r2SCAN gives NbScSi (I4/mmm) a quadrupole coupling size (Nb) of 21.6 MHz, a highest NQR line (Nb) of 3.56 MHz, a field gradient Vzz (Si) of -1.21 ×10²¹ V/m² and a field gradient's asymmetry (Si) of 0.00. r2SCAN predicts that Al3GaEu (I4mm) has a quadrupole coupling size (Ga) of 1.89 MHz and a highest NQR line (Ga) of 0.943 MHz. r2SCAN predicts that PtIr5Mg2B2 (P4/mbm) has a quadrupole coupling size (B) of 0.479 MHz and a highest NQR line (B) of 0.242 MHz. r2SCAN+rVV10 predicts that C12H17NO4S (P2_1) has a quadrupole coupling size (S) of 38.8 MHz and a highest NQR line (S) of 21.1 MHz. r2SCAN predicts that SrCa3GeSi3 (Pmm2) has a quadrupole coupling size (Ge) of 52.7 MHz and a highest NQR line (Ge) of 8.65 MHz. r2SCAN predicts that CoNiB (Fdd2) has a quadrupole coupling size (Ni) of 4.16 MHz, a highest NQR line (Ni) of 2.36 MHz, a field gradient Vzz (B) of 0.42 ×10²¹ V/m², a field gradient's asymmetry (B) of 0.95, a quadrupole coupling size (B) of 0.413 MHz and a highest NQR line (B) of 0.236 MHz. r2SCAN gives ordered Cs0.5K0.5TlF2 (P2/m) a quadrupole coupling size (K) of 1.40 MHz and a highest NQR line (K) of 0.788 MHz. r2SCAN+U+rVV10 predicts that KBa2MnCl8 (P-1) has a quadrupole coupling size (Ba) of 39.9 MHz, a highest NQR line (Ba) of 21.9 MHz, a field gradient Vzz (Mn) of -1.38 ×10²¹ V/m², a field gradient's asymmetry (Mn) of 0.27, a quadrupole coupling size (Mn) of 11.0 MHz and a highest NQR line (Mn) of 3.25 MHz.